Calculated properties

CrCoIrAl (F-43m, no. 216) | r2SCAN meta-GGA | interband ε2 (3 eV) 28 | interband ε2 (5 eV) 9.2